Calculated properties

Crystal, Theory, Remark, Result
Ca on W's site in free-standing monolayer 2H-WSe2, HSE06, not checked against measurements, neutral formation energy relative to fcc Ca and bcc W 2.21 eV
"H_ad–Mn_Mo complex, free-standing 2H-phase MoTe₂ single layer", HSE06, "the same atoms are lower as another defect; a hybrid suits the metal reservoir poorly; a lower bound, as the guest's own compounds aren't counted; not checked against measurements", "E_f(q=0) (Mo-rich, Mn referenced to α-Mn, H referenced to H₂ gas) 1.72 eV; E_f(q=0) (Te-rich, Mn referenced to α-Mn, H referenced to H₂ gas) 0.72 eV"
F_ad on free-standing 1L 2H-WS₂ at ε_biax = −2%, HSE06, not checked against measurements, neutral-state formation energy with gaseous F₂ as the reference phase -0.16 eV
F on S's site in free-standing monolayer SnS (puckered), r2SCAN+rVV10, "a lower bound, as the guest's own compounds aren't counted; not checked against measurements", formation energy at q = 0 under tin-rich conditions with F₂ gas as the fluorine source -2.20 eV; formation energy at q = 0 under sulfur-rich conditions with F₂ gas as the fluorine source -1.43 eV
Sn on B's site beside O on N's site in free-standing monolayer h-BN, rev-vdW-DF2, "depends on the cell's size; a lower bound, as the guest's own compounds aren't counted; not checked against measurements", "E_f(q=0) (B-rich, Sn referenced to α-Sn, O referenced to O₂ gas) -0.54 eV; E_f(q=0) (N-rich, Sn referenced to α-Sn, O referenced to O₂ gas) -0.54 eV"
vacancy of Pt beside an adatom of H in free-standing monolayer 1T-PtSe2, HSE06, "depends on the cell's size; the same atoms are lower as another defect; a hybrid suits the metal reservoir poorly; a lower bound, as the guest's own compounds aren't counted; not checked against measurements", formation energy at q = 0 under platinum-rich conditions with H₂ gas as the hydrogen source 3.63 eV; formation energy at q = 0 under selenium-rich conditions with H₂ gas as the hydrogen source 2.08 eV
an adatom of Al on free-standing monolayer arsenene (buckled honeycomb), rev-vdW-DF2, depends on the cell's size; not checked against measurements, "E_f(q = 0), μ_Al = μ(fcc Al) 1.82 eV"
Re on Sn's site in free-standing monolayer 1T-SnS2, r2SCAN+rVV10, not checked against measurements, charge-neutral formation energy using hcp rhenium and alpha-tin as chemical-potential references 0.70 eV